First-principles data

compound; space group; system; functional; remark; result
Al3Zr; I4/mmm; Al-on-Zr antisite (AlZr), D0₂₃ structure; PBEsol + dilute-defect thermodynamics; not checked against measurements; "Arrhenius formation energy at 300 °C at exact stoichiometry 1.88 eV; effective formation energy at 300 °C with 0.2 at.% excess Al -0.01 eV; effective formation energy at 300 °C with 0.2 at.% excess Zr 3.46 eV"
Al2Ti; Cmmm; interstitial Al, Al-Al dumbbell on Al's site, oriented about ⟨001⟩, with the a axis shorter than b; RPBE + dilute-defect thermodynamics; not checked against measurements; "Arrhenius formation energy at 300 °C at exact stoichiometry 3.65 eV; effective formation energy at 300 °C with 0.2 at.% excess Al 3.30 eV; effective formation energy at 300 °C with 0.2 at.% excess Ti 4.01 eV"